crystal & space group & case & theory & remark & result \\
\hline
Lu6CN2 & C2/m & - & DFT-r2SCAN & - & density of states within about 0.2 eV of the Fermi energy 0.485 states/eV per atom; G_Hill 53.94 GPa; VRH-averaged elastic modulus E 135.7 GPa; VRH Poisson's ratio 0.257; longitudinal sound velocity v_l (polycrystalline) 3.959 km/s; isotropic aggregate V_S 2.263 km/s \\
Y3RhAgPdGa3 & P-6 & +1.5% uniaxial strain along [11-20], other dimensions held & DFT-PBEsol & - & density of states within about 0.2 eV of the Fermi energy 0.788 states/eV per atom; strain energy 1.984 meV atom⁻¹; uniaxial stress σ (positive in tension) 2.010 GPa \\
Sc3Au2Ag & P4/mmm & - & DFT-PBEsol & - & density of states within about 0.2 eV of the Fermi energy 0.782 states/eV per atom; G_Hill 41.43 GPa; VRH-averaged elastic modulus E 110.2 GPa; C11 144.9 GPa; C12 90.96 GPa; C13 88.08 GPa \\
CaCuO2 & P21/m & at 2 gigapascals & DFT (LDA) & - & density of states within about 0.2 eV of the Fermi energy 0.252 states/eV per atom \\
Nb8Fe & Fmmm & at 2 gigapascals & DFT-r2SCAN & - & density of states within about 0.2 eV of the Fermi energy 0.963 states/eV per atom \\
Cu3In4 & C2/m & - & DFT-PBEsol & - & density of states within about 0.2 eV of the Fermi energy 0.373 states/eV per atom \\
Ti2MoNi & Fm-3m & - & OFR2 & - & density of states within about 0.2 eV of the Fermi energy 0.508 states/eV per atom; average v_F 3.408 10⁵ m/s \\
Na2IrF6 (disodium hexafluoroiridate) & P-31m & at 15 gigapascals & MS-B86bl & doubtful: the result may owe much to the strain of another method's geometry & density of states within about 0.2 eV of the Fermi energy 0.700 states/eV per atom; DOS spin polarization near E_F -97.50 % \\
La2TbAg & P4/mmm & - & DFT-HSE06 & - & density of states within about 0.2 eV of the Fermi energy 0.885 states/eV per atom; DOS spin polarization near E_F -18.28 %; maximum atom-resolved spin moment 6.640 Bohr magnetons \\
PbWS2Se2 & P-3m1 & - & PBEsol+SOC & - & density of states within about 0.2 eV of the Fermi energy 0.374 states/eV per atom \\
ZrIrNiSn & R3m & ε_[11-20] = +1.2%, uniaxial & DFT-PBEsol & - & density of states within about 0.2 eV of the Fermi energy 0.773 states/eV per atom; average v_F 3.026 10⁵ m/s; strain energy 0.318 meV atom⁻¹; uniaxial stress σ (positive in tension) 0.909 GPa \\
Ti2W2Co2NiPt & Cmmm & +0.5% equibiaxial strain in (001) & vdW-DF-cx & - & density of states within about 0.2 eV of the Fermi energy 0.955 states/eV per atom \\
CrMnO2F2 & Cmmm & - & rVV10 & - & density of states within about 0.2 eV of the Fermi energy 0.272 states/eV per atom; DOS spin polarization near E_F 98.91 %; maximum atom-resolved spin moment 3.466 Bohr magnetons \\
ordered Hf1.5Ti0.5Cu3 & Amm2 & - & DFT (LDA) & - & density of states within about 0.2 eV of the Fermi energy 0.903 states/eV per atom; maximum atom-resolved spin moment 0.001 Bohr magnetons \\
tetragonal TiIr & - & ε_[001] = -0.8%, uniaxial & OFR2 & - & density of states within about 0.2 eV of the Fermi energy 0.930 states/eV per atom; average v_F 4.266 10⁵ m/s; uniaxial stress σ (positive in tension) -1.763 GPa \\
ZrNb2Si3Ge3 & C2 & - & DFT-HSE06 & - & density of states within about 0.2 eV of the Fermi energy 0.186 states/eV per atom \\